Task: estimate the r2SCAN result for H_O in a-InZnO (In:Zn = 1:2) (q = 0, H–Zn = 1.75 and 1.77 Å, nearest O at 2.44 Å from H) (remark: a learned potential made the glass).
Answer: Bader charge of H -0.45 e